Calculations on HfNi2Si2 in No. 139 (ε_[001] = -1%, uniaxial) with DFT (PBEsol) yield a ρ(300 K) of 12.1 μΩ·cm.